| Crystal | Space group | Case | Theory | Remark | Principal ¹³⁹La hyperfine value (smallest in size) [MHz] | Principal ¹³⁹La hyperfine value (middle in size) [MHz] | Principal ¹³⁹La hyperfine value (largest in size) [MHz] |
|---|---|---|---|---|---|---|---|
| hexagonal La2O3 | P-3m1 | Y on La's site next to a vacancy of O, charge +1, spin 1/2, on the O site with 6 La at a mean 2.73 Å, about Cs symmetry, nucleus: La with 7 O at 2.35 to 2.75 Å, 3.82 Å from the atom with the most spin | HSE06 | the isotropic part lacks core polarization | 10.4 | 10.5 | 10.9 |